With PBEsol+DMFT at 600 K with a fixed double counting, we obtain for hexagonal Mg2Ni a magnetic ions' share of the states at the poorer edge of the gap by DMFT, taken as 0 if there is no gap or a wide band sets it of 0.00 %.
With r2SCAN, we obtain for Sr3(BO3)2 (space group R-3c) a shear modulus of 20.4 GPa and a Young's modulus of 56.2 GPa.
Calculations on Ti4MoC5 (space group P63/mmc) with r2SCAN yield a magnetic moment of 0.00 μB per atom.
Calculations on BaInF5 (space group C2/c) with r2SCAN yield a magnetic moment of 0.00 μB per atom.
With HSE06, we obtain for Cs2SiI6 (space group Fm-3m) a computed band gap of 0.81 eV.
Calculations on Hf6Fe5Cu (space group Immm) with r2SCAN yield a density of 12.48 g/cm³, an energy above competing phases of 78 meV/atom, a cohesive energy of 5.57 eV/atom and a states at Fermi level of 0.43 per eV per atom.
With PBEsol+DMFT at 600 K with a fixed double counting, we obtain for Co2CuGe2 (space group Pmma) a magnetic ions' share of the states at the poorer edge of the gap by DMFT, taken as 0 if there is no gap or a wide band sets it of 0.00 %.
With r2SCAN, we obtain for Ga2GeSe (space group I-42d) an electronic permittivity by r2SCAN of 12.11.